formula & space group & theory & V/N [Å3/atom] \\
\hline
Li3BiSe3S & No. 8 & BEEF-vdW & 26 \\